Calculated properties

* Cl on O's site in amorphous InGaZnO4 (cooled at 3 K/ps), at an O site originally bonded to Zn at 1.98 Å, In at 2.15 Å, In at 2.17 Å, In at 2.19 Å: DD-PBE0 (remark: a learned potential made the glass; not checked against measurements; one site in one model; includes a lasting rearrangement of the glass) Ec − ε(+/-) -0.58 eV
* N on O's site in amorphous In-Ga oxide (In:Ga = 1:1), at an O site originally bonded to Ga at 1.84 Å, Ga at 1.84 Å, In at 2.18 Å: HSE06 (relaxed in HSE06) (remark: a learned potential made the glass; not checked against measurements, and a related check on crystals missed; one site in one model) Ec − ε(0/-) 0.43 eV, ε(0/-) − Ev 2.41 eV
* Sn on B's site beside Cl on N's site in free-standing monolayer h-BN: HSE06 (remark: the conduction band edge is a weakly bound state; such values missed their lab check) Ec − ε(+/0) 4.42 eV, Ec − ε(0/-) 2.09 eV
* a-InGaZnO (In:Ga:Zn = 5:1:6) with one O atom replaced by Cl, mean over sites: DD-PBE0 (remark: a learned potential made the glass; not checked against measurements; some sites trap no further electrons; some of its traps are shallow in r2SCAN, and may ionise in a larger cell) Ec − ε(+/-) -0.62 eV
* N on O's site in amorphous In-Ga-Zn oxide (In:Ga:Zn = 3:1:1), mean over sites: HSE06 (remark: a learned potential made the glass; not checked against measurements, and a related check on crystals missed; a single hole may be bound too weakly) Ec − ε(+/0) 0.43 eV, Ec − ε(0/-) 0.47 eV, ε(+/0) − Ev 1.79 eV, ε(0/-) − Ev 1.75 eV
* amorphous indium gallium zinc oxide (In:Ga:Zn = 3:1:2 in atomic ratio) with interstitial hydrogen, 168-atom sample no. 1: HSE06 (remark: a learned potential made the glass; not checked against measurements; the RPA puts such levels lower in energy) thermodynamic transition level (+1/-1) below EC (most favorable site per charge state, only hydride configurations at q = -1) -1.13 eV, thermodynamic (+1/-1) level measured downwards from the conduction band minimum, with the site optimized separately for each charge state -1.01 eV
* V_O in a-In-Ga-Zn-O (In:Ga:Zn = 2:3:1), 174-atom sample no. 1: r2SCAN (remark: a learned potential made the glass; not checked against measurements; the RPA puts such levels lower in energy) thermodynamic (+2/0) level measured downwards from the conduction band minimum, with the site optimized separately for each charge state -0.51 eV
* interstitial O in amorphous In-Ga-Zn oxide (In:Ga:Zn = 1:3:2), at a site where it rests at charge 0 as a peroxide ion, with O bonded to Ga at 1.88 Å, Zn at 2.08 Å, and O bonded to Ga at 1.84 Å: HSE06 (remark: a learned potential made the glass; not checked against measurements, and a related check on crystals missed; a single hole may be bound too weakly; one site in one model) Ec − ε(0/-) 1.08 eV, Ec − ε(-/2-) 1.54 eV, ε(0/-) − Ev 1.76 eV, ε(-/2-) − Ev 1.29 eV
* peroxo species hosting self-trapped holes (charge state +2) in amorphous In-Ga-Zn-O (cation composition 2:1:1), on atoms within a few Å of an O site at the top of the valence band, originally bonded to Ga at 1.84 Å, Zn at 1.87 Å, Zn at 1.89 Å: r2SCAN (remark: a learned potential made the glass; not checked against measurements, and a related check on crystals missed; one site in one model; the holes would rather be in the valence band) Ec − ε(2+/0) 1.12 eV, ε(2+/0) − Ev -0.08 eV